{"compound": "TlLaHf2S6", "space_group": "Pmc21", "method": "r2SCAN+rVV10", "static dielectric constant": 34.9}
{"compound": "La2SbAsTe", "space_group": "P4/nmm", "method": "r2SCAN", "enthalpy of formation [eV atom⁻¹]": -1.55}
{"compound": "YMnPt", "space_group": "Pnma, orthorhombic", "method": "r2SCAN", "theoretical density [g/cm³]": 9.28, "signed distance to the hull of all other phases (positive above) [meV/atom]": -6, "E_coh [eV atom⁻¹]": 5.25, "total density of states (TDOS) at E_F [per eV per atom]": 0.77}
{"compound": "Mn4Co2GaAl", "space_group": "P1, triclinic", "method": "r2SCAN", "volume [A^3/atom]": 13.2}
{"compound": "TiSnO3", "space_group": "R-3, rhombohedral", "method": "HSE06", "calculated minimum direct band gap [eV]": 2.69}
{"compound": "Mn5CoGa2", "space_group": "I-42d, tetragonal", "method": "r2SCAN", "theoretical density [g/cm³]": 7.58, "E_coh [eV atom⁻¹]": 3.49, "total density of states (TDOS) at E_F [per eV per atom]": 0.31}
{"compound": "BaCaTe2", "space_group": "R-3m", "method": "PBE", "total magnetic moment per atom [Bohr magnetons per atom]": 0.00}
{"compound": "CeCrTaO6", "space_group": "P-1", "method": "PBE", "volume [A^3/atom]": 13.2}